[ωB97M-V/C-PCM//B3LYP-D4] splitting of the silicon–nitrogen bond of SiF2-NH in the SiF2NH(SiH2NH)3 ring, a molecular model of silicon nitride, on reaction with OH⁻ in water, 3 extra explicit H2O, [etchant] = 1 M, associative pathway (remark: this method missed its lab check): Gibbs energy of the reactant complex relative to the separated reactants (25 °C) = 28.2 kJ/mol, Gibbs energy of the first transition state relative to the separated reactants (Si-O forms, 25 °C) = 43.5 kJ/mol, Gibbs energy of the first intermediate relative to the separated reactants (adduct, 25 °C) = 27.1 kJ/mol, Gibbs energy of the second intermediate relative to the separated reactants (adduct, 25 °C) = -45.3 kJ/mol, Gibbs energy of the third intermediate relative to the separated reactants (adduct, 25 °C) = 3.9 kJ/mol, Gibbs energy of the fourth transition state relative to the separated reactants (Si-N breaks and H transfer, 25 °C) = 15.0 kJ/mol
[PBE0-D3(BJ) on r2SCAN+rVV10 geometries] amorphous HfAl2O5 network, reaction Hf-O + H2 → Hf-H + H-O of one molecule with one Hf-O bond, one typical reaction site, bond length 2.11 Å, first shell of the attacked Hf: 8 O, of the leaving O: 2 Al and 1 Hf at 106° and 113° to the bond (remark: a learned potential made the glass; the attacked bond doesn't fully break): computed gap of the cell at Γ (at the transition state) = 6.07 eV, computed gap of the cell at Γ (in the product) = 5.78 eV
[PBEsol ΔSCF on r2SCAN+rVV10 geometries] OH-terminated amorphous Al2O3 (7.2 OH nm⁻²), C atom (in a molecule with no bond to the surface; bonded to 2 C and F; one of 2 alike) of intact adsorbed hexafluorobutadiene, θ = 0.90 nm⁻² (remark: not checked against measurements; one small patch, and a learned potential made the glass; the surface is metastable, as it has a lower form): core-level C 1s binding-energy shift (relative to C bonded to 2 C and F in gaseous C4F6) = -1.46 eV
[HSE06 on r2SCAN geometries] Tl-doped ZnO (P63mc, 2.78% of Zn sites substituted, 1.2×10²¹ cm⁻³), regularly spaced neutral dopants, constrained to the pristine r2SCAN cell, no SO coupling (remark: not checked against measurements; unreliable, as the coarse k-mesh may polarize the carriers falsely; its carriers are neither clearly free nor bound): spin splitting of the valence band edge (minority minus majority) = 0.033 eV